formula & case & theory & remark & lowest principal value of the elastic dipole (positive if it expands the crystal) (charge -2, Fermi level at the valence band top) [eV] & middle principal value of the elastic dipole (positive if it expands the crystal) (charge -2, Fermi level at the valence band top) [eV] & highest principal value of the elastic dipole (positive if it expands the crystal) (charge -2, Fermi level at the valence band top) [eV] \\
\hline
periclase (MgO) & (N_O–V_Mg) defect complex, ground-state configuration in each charge state & DD-r²SCAN & the supercell may bias an open shell's anisotropy; not checked against measurements & 6.5 & 9.0 & 9.0 \\